| Formula | Symmetry | System | Theory | Remark | Result |
|---|---|---|---|---|---|
| MoSi$_{2}$C$_{3}$ | No. 156 | - | PET-MAD-S 1.6 (machine-learned potential) | - | softest optical mode frequency at q = 0 (negative if unstable) 142.9 cm^-1 |
| Cd$_{4}$S$_{3}$Te | No. 156 | - | MACE-MPA-0 (machine-learned potential) | - | softest optical mode frequency at q = 0 (negative if unstable) 26.94 cm^-1 |
| HgZnS2 | R3m | at 2 GPa | PBE | - | softest optical mode frequency at q = 0 (negative if unstable) 36.90 cm^-1 |
| Be$_{2}$PI | No. 156 | - | PBE+D3(BJ) | - | softest optical mode frequency at q = 0 (negative if unstable) 72.23 cm^-1; orientationally averaged electronic relative permittivity ε$_{r}$,∞ 6.507; static refractive index n(0) averaged over directions 2.551; optical anisotropy Δn (n$_{e}$ − n$_{o}$) -0.067 |
| Nb3N2O3 | Cmc21 | - | MACE-MPA-0 (machine-learned potential) | doubtful: it relaxed to a cell whose proportions differ from the given one's by over 8% | softest optical mode frequency at q = 0 (negative if unstable) 40.85 cm^-1 |
| Fe$_{2}$PtNi$_{5}$ | No. 65 | - | EAM (force field) | - | softest optical mode frequency at q = 0 (negative if unstable) 103.6 cm^-1 |
| half-Heusler TiCoAs | - | shear strain of +1.5% between the [001] and [110] directions | PBEsol | - | softest optical mode frequency at q = 0 (negative if unstable) 255.1 cm^-1 |
| 4H-Ag | P63/mmc | - | GFN1-xTB (tight binding) | - | softest optical mode frequency at q = 0 (negative if unstable) 44.53 cm^-1 |
| NiWO$_{4}$ | No. 13 | - | PBEsol | not the ground state | softest optical mode frequency at q = 0 (negative if unstable) 97.87 cm^-1 |
| ZnGeN2 | P3m1 | - | revPBE | - | softest optical mode frequency at q = 0 (negative if unstable) 115.6 cm^-1 |
| HfSe$_{2}$ | - | atomically thin sheet, uniaxially strained in-plane by +0.8%, normal to a shortest lattice vector | LDA | - | softest optical mode frequency at q = 0 (negative if unstable) 95.26 cm^-1 |
| Al$_{4}$PAs$_{2}$Sb | No. 25 | biaxial ε$_{∥}$ = +1%, (001) plane | PBEsol | - | softest optical mode frequency at q = 0 (negative if unstable) 66.60 cm^-1 |